monoclinic TiVSi4 (C2/m, #12) / DFT (PBEsol) / frequency of the lowest Γ-point optical mode (negative values denote imaginary frequencies): 165.6 cm^-1
VPd2NiGe2 (P-4m2) / MACE-MPA-0 (machine-learned potential) / frequency of the lowest Γ-point optical mode (negative values denote imaginary frequencies): 68.51 cm^-1
monoclinic Ag2HgSiSe3Te (Cm, #8) / DFT (PBEsol) / frequency of the lowest Γ-point optical mode (negative values denote imaginary frequencies): 15.69 cm^-1
triclinic Re2SSeTe2 (P-1, #2) / rVV10 / frequency of the lowest Γ-point optical mode (negative values denote imaginary frequencies): 97.21 cm^-1